First-principles data

compound & space group & system & method & result \\
\hline
monoclinic cadmium zinc telluride (Cd2ZnTe3) & Cm, monoclinic & +0.5% uniaxial strain along [001] & DFT-PBE & hole mass (harmonic mean over directions) 0.149 m_e; energy relative to the unstrained cell 0.077 meV/atom; uniaxial stress, positive in tension 0.217 GPa \\
rhombohedral HfTiCN & R3m, rhombohedral & - & MACE-MPA-0 (machine-learned potential) & volume 11 Å³ per atom \\
trigonal NbSiC2 & P3m1, trigonal & +2% uniaxial strain along [11-20] & DFT-PBEsol & density of states within about 0.4 eV of the Fermi level 0.240 states/eV per atom; energy relative to the unstrained cell 3.851 meV/atom; uniaxial stress, positive in tension 5.392 GPa \\
trigonal strontium aluminum silicide (SrAl2Si2) & P-3m1, trigonal & - & PW91 & volume 23 Å³ per atom \\